First-principles data

According to DFT (r2SCAN), the (1 0 0) face of theta-Al2Cu (space group I4/mcm) (9.0 Å thick) (remark: doubtful) has a density of states within about 0.2 eV of the Fermi energy of 0.347 states/eV per atom.

According to DFT-PBEsol, the (1 0 0) face of TiIrO4 (space group Cmmm) (9.6 Å thick) has a density of states within about 0.2 eV of the Fermi energy of 0.638 states/eV per atom.

According to DFT-PBE, the (100) surface of WTiO4 (space group I-4m2) (3.9 Å film) has a density of states within about 0.2 eV of the Fermi energy of 0.509 states/eV per atom.

According to DFT (LDA), AlSb (space group R-3m) has a density of states within about 0.2 eV of the Fermi energy of 0.455 states/eV per atom and a mean Fermi velocity ⟨v_F⟩ of 10.46 10⁵ m/s.

At the rSCAN level, HfTiSi2 (space group Pmn2_1) shows a density of states within about 0.2 eV of the Fermi energy of 0.239 states/eV per atom.

At the revPBE level, the (100) surface of rutile VO2 (space group P42/mnm) (6.8 Å film) shows a density of states within about 0.2 eV of the Fermi energy of 0.844 states/eV per atom.

At the DFT-PBE level, the (0 0 1) face of FeCoNi (space group P2/m) (18.2 Å thick) shows a density of states within about 0.2 eV of the Fermi energy of 0.897 states/eV per atom, a spin polarisation near the Fermi level of -66.21 % and a maximum atom-resolved spin moment of 2.867 μB.

According to r2SCAN+D3(BJ), Ca2CuO2Br2 (space group I4/mmm) has a density of states within about 0.2 eV of the Fermi energy of 0.117 states/eV per atom.